First-principles data

According to r²SCAN+U, the (110) surface of MgMo2O4 (space group Fd-3m) has a γ_surf of 1.68 J m-2.
According to an optimally tuned hybrid (PBE-based), tetragonal ordered AgIn0.5Ga0.5Se2 (space group I-4) has an optimally tuned short-range exact-exchange fraction of 30.7 % and a spread of the Wannier function used for tuning of 2.45 Å².
Measurements on Fe2SiO4 (Pnma) find a density of 4.393 g/cm³ (fayalite, 298 K). At the r²SCAN+U level, fayalite (iron orthosilicate) shows a mass per unit volume of 4.37 g/cm³ and an energy above the convex hull of competing phases of -21 meV atom⁻¹.
According to DFT-r2SCAN, orthorhombic Nb1 Pd1 Si1 (space group Pnma) has a magnetic moment per atom of 0.00 μ_B/atom.